PbHgZn2Te4 (Pmm2), neutral Hg-on-Pb antisite, 32-atom cell, from the pure elements
functional: HSE06
remark: doubtful: it includes the strain energy of another functional's geometry
defect formation energy: -0.24 eV

D019 Ti3Sn (10-11) (P6_3/mmc, hexagonal), 3.4 Å film
functional: PBEsol
work function: 3.83 eV

TiWGe4 (F222, orthorhombic)
functional: MACE-MPA-0 (machine-learned potential)
volume: 15.7 Å³/atom

PrSn2 (Cmmm, orthorhombic)
functional: SOGGA
density of states within about 0.2 eV of the Fermi level: 2.301 states/eV per atom
spin polarisation near the Fermi level: 76.84 %
largest spin moment on one atom: 1.965 μB

Ti2ZrNi4Si4 (Immm)
functional: HSE06
elastic Debye temperature: 613.8 K

Co3Cu5 (P2/m, monoclinic)
functional: SevenNet-l3i5 (machine-learned potential)
bulk modulus: 200 GPa

TiNb2Mo4Al (R-3m), (10-10) surface, 5.2 Å film
functional: r2SCAN
computed band gap: 0.00 eV

ScZrPSe (R3m, rhombohedral), neutral Se self-interstitial, 52-atom cell
functional: HSEsol
density of states within about 0.4 eV of the Fermi level: 0.280 states/eV per atom

IrCoAl2 (110) (P4/mmm, tetragonal), 4.1 Å film
functional: r2SCAN
mean distance to the nearest neighbour: 2.471 Å
distance between the film's outermost nuclei: 2.373 Å
shortest distance between two atoms: 2.444 Å

Ta4Pd (Fmmm), (010) surface, 9.0 Å film
functional: HISS
work function: 4.74 eV

SrCaZn2Sn2 (C2/m)
functional: PBEsol
lattice constant a: 7.946 Å
lattice constant b: 4.611 Å
density: 5.460 g/cm³
mean distance to the nearest neighbour: 2.872 Å
mean distance from Sr to its 14 nearest neighbours: 3.591 Å

A15 Nb3Ge, Li substitutional on Ge, 6.25% Li
functional: HISS
remark: doubtful: the average over energy may be far from the value at the Fermi level itself, and can even change the other way
density of states within about 0.4 eV of the Fermi level: 0.706 states/eV per atom

BaPdO3 (010) (C2/m, monoclinic), 5.6 Å film
functional: PBEsol
computed band gap: 1.30 eV

K4ZnSb2 (11-20) (R-3m, rhombohedral), 8.9 Å film
functional: HSE06
computed smallest direct gap: 0.851 eV

Zr2CuP (Amm2, orthorhombic), Mn substitutional on Cu, 1 in 7
functional: PBEsol
remark: doubtful: it relaxed to a cell whose proportions differ from the given one's by over 8%
substitution energy: 0.23 eV

ZrAuIn (10-10) (P-62m, hexagonal), 12.4 Å film
functional: LDA
remark: doubtful: it includes the strain energy of another functional's geometry
surface energy: 1.88 J/m2